Calculated properties

Within GGA-PBEsol, MoC (Cmcm) is found to have a volume per atom of 10.8 Å^3/atom.
Au$_2$ZnGeSe$_4$ (#121) was studied in GGA-PBEsol, where its formation energy equals -0.15 eV atom⁻¹.
BaMgAg$_2$V$_2$O$_8$ (#147) was studied in HSE12s, where its lowest optical phonon frequency at Γ (imaginary shown as negative) equals 44.64 cm^-1.
Nb$_4$Ni (#69) was studied in vdW-DF2, where its DOS near E$_F$ (about ±0.2 eV) equals 1.163 states/eV per atom.
Within HSE, MnFeZn$_4$ (#123) is found to have a formation energy of -0.02 eV atom⁻¹.
Fe$_2$P$_2$O$_7$ (#12) was studied in GGA-PBEsol, where its a-axis lattice constant equals 6.497 Å, its b-axis length equals 7.957 Å, its unit-cell edge length c equals 4.718 Å, its ρ equals 3.959 g/cc, its average nearest-neighbor distance equals 1.625 Å and its conventional unit cell angle β equals 100.8 °.
Within SevenNet-l3i5 (machine-learned potential), Mn$_3$FeNi$_2$ (#123) (under biaxial strain of +3% in the (110) plane, other dimensions fixed) (remark: doubtful: it relaxed to a cell whose proportions differ from the given one's by over 8%) is found to have a lowest optical phonon frequency at Γ (imaginary shown as negative) of 91.36 cm^-1.
ZnSbP (#24) was studied in DFT-LDA, where its calculated E$_g$ equals 0.00 eV.
SrZnO$_2$ (#152) was studied in HISS, where its elastic tensor component C$_{13}$ equals 76.33 GPa, its elastic tensor component C$_{33}$ equals 145.7 GPa, its elastic tensor component C$_{44}$ equals 38.24 GPa, its ν$_{VRH}$ equals 0.347, its longitudinal wave velocity of the polycrystalline aggregate equals 5.532 km/s and its shear sound speed (polycrystalline) equals 2.675 km/s.
chalcopyrite-type CuPN$_2$ (uniaxial strain ε = +2.4% along [001]) was studied in r²SCAN, where its calculated E$_g$^dir equals 2.464 eV.
Within r²SCAN, Fr$_2$CaTe$_2$ (#72) (remark: without LO-TO splitting) is found to have a highest Γ-point phonon frequency of 235 cm^-1.
NiGeO$_3$ (#148) was studied in TASK, where its conduction-band effective mass equals 1.83 m_e.
Cu$_2$GaBSe$_4$ (#82) was studied in HSE, where its volume per atom equals 19.5 Å^3/atom.
SrSn2Se3 (P-3m1) (on the lattice of CaSn2Se3) was studied in HSE03, where its calculated E$_g$ equals 0.49 eV.
Within CAM-B3LYP, Cs$_5$CuSb$_2$ (#166) is found to have a calculated E$_g$^dir of 4.224 eV.
Within AM05, BaSr$_2$Ca$_2$Te$_5$ (#12) (remark: doubtful: it includes the strain energy of another functional's geometry) is found to have a formation energy of -1.66 eV atom⁻¹.
In$_3$Ga$_4$As$_7$ (#160) was studied in GGA-PBEsol, where its formation energy equals -0.23 eV atom⁻¹.
Within HSE06+D3(BJ), Pd$_5$SnSe$_2$ (#139) (-3% (001) biaxial strain) is found to have a volume per atom of 16.4 Å^3/atom.
Au$_2$HgSnSeTe$_3$ (#8) was studied in GGA-PBEsol, where its DOS near E$_F$ (about ±0.2 eV) equals 0.156 states/eV per atom, its isotropic shear modulus μ (Hill approximation) equals 13.21 GPa, its Hill-averaged Young's modulus equals 36.27 GPa, its ν$_{VRH}$ equals 0.373, its longitudinal wave velocity of the polycrystalline aggregate equals 2.884 km/s and its shear sound speed (polycrystalline) equals 1.298 km/s.
Within PET-OMat-S (machine-learned potential), La2Ir2Au (Immm) (remark: without LO-TO splitting) is found to have a highest Γ-point phonon frequency of 143 cm^-1.
NiB (#141) was studied in PET-OMAD-S (machine-learned potential), where its isotropic shear modulus μ (Hill approximation) equals 109.7 GPa, its Hill-averaged Young's modulus equals 290.0 GPa, its ΔE (vs. Cmcm phase) equals 0.76 meV atom⁻¹, its ν$_{VRH}$ equals 0.322, its longitudinal wave velocity of the polycrystalline aggregate equals 7.537 km/s and its shear sound speed (polycrystalline) equals 3.865 km/s.
Within r²SCAN, Ti$_2$TaRe$_3$ (#156) is found to have a ρ$_{0λ}$ along c of 11.96 10⁻¹⁶ Ω m².
Within HISS, MgCu$_2$SiSeTe$_3$ (#8) (+2.25% (001) biaxial strain) is found to have a volume per atom of 26.7 Å^3/atom.
Within r²SCAN, AlNiCu (P4mm) is found to have a lowest optical phonon frequency at Γ (imaginary shown as negative) of 128.6 cm^-1.